DFT results

* CrVO2Cl2 (Pmm2, no. 25), two-dimensional structure, 3-layer slab: rev-vdW-DF2 (remark: doubtful) workfunction 5.57 eV
* AlInS3 (Cm, no. 8), two-dimensional structure, 3-layer slab: HSE06@PBE theoretical band-gap energy 1.80 eV
* MgGeP2 (Pna21, no. 33), (010)-oriented surface, 12.2 Å thick film: PBE E_vac − E_VBM 5.48 eV
* Bi4Te3S3, sheet: PBE+rVV10L electron affinity (EA) 5.11 eV
* alumotantite (TaAlO4): HSE06@PBE theoretical band-gap energy 5.30 eV
* ordered Zr0.5Ti0.5S2 (P21/m, no. 11), (010)-oriented surface, 3.7 Å thick film: PBE average nearest-neighbor distance 2.324 Å, slab thickness d between the centres of the outermost atoms 3.382 Å, minimum nearest-neighbour distance 2.220 Å
* AlB3N4, sheet: SevenNet-l3i5 (machine-learned potential) (remark: doubtful: the cell and its end members may not have kept one structure) E_mix (reference: BN and AlN sheets of the same type) 211.4 meV per atom
* GaCo, (110) surface slab, film thickness ~12 Å: r²SCAN electronic DOS in a window of about ±0.2 eV centered on the Fermi energy 0.534 states/eV per atom
* RuAuGe2 (Pmn21): LDA electronic DOS in a window of about ±0.2 eV centered on the Fermi energy 0.339 states/eV per atom
* MnFeCo (I4mm), (100) surface, 7.0 Å film: r²SCAN theoretical band-gap energy 0.00 eV
* TiSnS2Te2 (P3m1), neutral Ti vacancy, 24-atom cell: r2SCAN+D3(BJ) electronic DOS in a window of about ±0.4 eV centered on the Fermi energy 0.290 states/eV per atom
* AlSb (R-3m, no. 166), two-dimensional structure, 3-layer slab: LDA electronic DOS in a window of about ±0.2 eV centered on the Fermi energy 0.435 states/eV per atom
* Al2NiTi (I4/mmm, no. 139), (100)-oriented surface, 6.5 Å thick film: r²SCAN (remark: doubtful) workfunction 4.32 eV
* ordered CdS0.75Se0.25 (Cm, no. 8): HSE06@PBE theoretical band-gap energy 1.83 eV
* TaScO4 (C2/m, no. 12), (001)-oriented surface, 6.5 Å thick film: PBEsol E_vac − E_VBM 6.66 eV
* W2S3Se (Pm), sheet, 1 layer: PBE+D3(BJ) (remark: doubtful) E_vac − E_VBM 5.68 eV